First-principles data

Sr3CaRh6Mg2 (space group R3m) by rev-vdW-DF2 (remark: doubtful: it includes the strain energy of another functional's geometry) → ΔH$_{mix}$ relative to Ca$_{2}$Rh$_{3}$Mg (R$\bar{3}$m) and Sr$_{2}$Rh$_{3}$Mg (R$\bar{3}$m) 4.888 meV atom⁻¹
SrCa$_{3}$Rh$_{6}$Mg$_{2}$ (space group R3m) by rev-vdW-DF2 (remark: doubtful: it includes the strain energy of another functional's geometry) → ΔH$_{mix}$ relative to Ca$_{2}$Rh$_{3}$Mg (R$\bar{3}$m) and Sr$_{2}$Rh$_{3}$Mg (R$\bar{3}$m) 4.998 meV atom⁻¹